formula  space group  system  functional  remark  calculated band-gap energy [eV]
thortveitite (Sc2Si2O7)  C2/m  -  B1WC  -  6.12
Sn2PbSi  C2  with the lattice vectors of Sn2GeSi  HISS  doubtful  0.52